one carbon atom introduced into the amorphous Ti47N33O20 structure, mean over cells, at the most stable site
functional: r²SCAN
remark: a most stable site has a host atom moved to another place, and a lower one may have been missed; a learned potential made the glass
distance from C to the nearest host atom: 2.05 Å
coordination number of C: 6